{"compound": "C8H16CuN8Pt", "space_group": "P-1", "method": "r2SCAN+rVV10", "average copper spin moment with its induced spin polarisation included [μ_B]": 1}
{"compound": "Sc2CoInC", "space_group": "P4/mmm", "method": "DFT (r2SCAN)", "average cobalt spin moment with its induced spin polarisation included [μ_B]": 2.03}
{"compound": "NiAu2GaO4", "space_group": "P-3m1", "method": "DFT (r2SCAN)", "average nickel spin moment with its induced spin polarisation included [μ_B]": 1.11}
{"compound": "CuCr2O6", "space_group": "P-1", "method": "DFT (r2SCAN)", "average copper spin moment with its induced spin polarisation included [μ_B]": 0.61, "average chromium spin moment with its induced spin polarisation included [μ_B]": 0.84}
{"compound": "LiFeMoO4Cl", "space_group": "P2_1/m", "method": "r2SCAN+U", "average iron spin moment with its induced spin polarisation included [μ_B]": 4}
{"compound": "A-site-ordered perovskite DyCu3Fe4O12", "method": "DFT (r2SCAN)", "average iron spin moment with its induced spin polarisation included [μ_B]": 4.63}
{"compound": "Bi3MnS6", "space_group": "P2_1/m", "method": "DFT (r2SCAN)", "average manganese spin moment with its induced spin polarisation included [μ_B]": 4}
{"compound": "SrFeSbO5", "space_group": "C2/c", "method": "r2SCAN+U", "average iron spin moment with its induced spin polarisation included [μ_B]": 5}
{"compound": "post-perovskite CaRuO3", "method": "DFT (r2SCAN)", "average ruthenium spin moment with its induced spin polarisation included [μ_B]": 1.77}
{"compound": "LaAlIrO6", "space_group": "P-31c", "method": "DFT (r2SCAN)", "average iridium spin moment with its induced spin polarisation included [μ_B]": 2.85}
{"compound": "CsSmMnSe3", "space_group": "Cmcm", "method": "DFT (r2SCAN)", "average manganese spin moment with its induced spin polarisation included [μ_B]": 4.91}
{"compound": "LiCu3Ru2O6", "space_group": "C2/m", "method": "DFT (r2SCAN)", "average ruthenium spin moment with its induced spin polarisation included [μ_B]": 2}
{"compound": "AlCrF5", "space_group": "Immm", "method": "r2SCAN+U", "average chromium spin moment with its induced spin polarisation included [μ_B]": 4}
{"compound": "Y2Fe2CP2", "space_group": "C2/m", "method": "DFT (r2SCAN)", "remark": "With all its spins parallel, the crystal lies 76 meV per spin above this order in r2SCAN, which is far less than in the model. So its spins don't follow the model, and none of these values can be relied on", "average iron spin moment with its induced spin polarisation included [μ_B]": 1.74}
{"compound": "SrTiIrO6", "space_group": "P312", "method": "DFT (r2SCAN)", "average iridium spin moment with its induced spin polarisation included [μ_B]": 2.86}
{"compound": "CuMgGeO4", "space_group": "Imma", "method": "r2SCAN+U", "average copper spin moment with its induced spin polarisation included [μ_B]": 1}